Computed values

We ran PBEsol ΔSCF on r²SCAN+rVV10 geometries on a C atom (in a molecule with no bond to the surface; bonded to 3 H and N; one of 2 alike) of intact adsorbed HNMe2 on α-cristobalite SiO2(101) with 4.9 single silanols per nm² (coverage 0.61 per nm²) (remark: not checked against measurements) and found that its core-level C 1s binding-energy shift (relative to C bonded to 3 H and N in gaseous HNMe2) is -0.13 eV.